First-principles data

RbCsTe3(110) surface (space group Cmc21, No. 36), 6.8 Å thick
functional: DFT (LDA)
remark: doubtful: it includes the strain energy of another functional's geometry
surface energy γ: 0.21 J/m²

NiV2O6 (nickel metavanadate) (space group Amm2, No. 38), (010) slab, 8.0 Å thick
functional: DFT-PBEsol
remark: doubtful
surface energy γ: 0.36 J/m²

GaZn4Pt5(101) surface (space group P4/mmm, No. 123), 8.4 Å thick
functional: vdW-DF2
remark: doubtful: it includes the strain energy of another functional's geometry
surface energy γ: 0.59 J/m²

Cu3Ag2(100) surface (space group P4/mmm, No. 123), 9.7 Å thick
functional: MEAM (force field)
surface energy γ: 1.17 J/m²

AmOCl (americium oxychloride) (space group P4/nmm, No. 129), (100) slab, 9.9 Å thick
functional: PBEsol+U
remark: doubtful: it includes the strain energy of another functional's geometry
surface energy γ: 0.81 J/m²

ordered Zr0.75Ti0.25O2(100) surface (space group Cmmm, No. 65), 10.1 Å thick
functional: DFT (LDA)
remark: doubtful: it includes the strain energy of another functional's geometry
surface energy γ: 1.24 J/m²

Cd3S2Se(010) surface (space group Cc, No. 9), 10.9 Å thick
functional: Stillinger-Weber (force field)
surface energy γ: 0.75 J/m²

AgSnBi (space group I4mm), (100) surface, 5.0 Å film
functional: HISS
remark: doubtful: it includes the strain energy of another functional's geometry
surface energy γ: 0.44 J/m²

Ag2MgTeSe4(110) surface (space group Imma, No. 74), 8.3 Å thick
functional: DFT-r2SCAN
remark: doubtful: it includes the strain energy of another functional's geometry
surface energy γ: 0.29 J/m²

Pd6NiIn5 (space group Immm), (001) surface, 12.9 Å film
functional: BEEF-vdW
remark: doubtful: it includes the strain energy of another functional's geometry
surface energy γ: 0.69 J/m²

tetragonal Na3SbS4 (space group P-421c), (001) surface, 10.8 Å film
functional: DFT-PBEsol
surface energy γ: 0.27 J/m²

Ag4Ti(100) surface (space group I4/m, No. 87), 12.8 Å thick
functional: HSEsol
remark: doubtful: it includes the strain energy of another functional's geometry
surface energy γ: 1.78 J/m²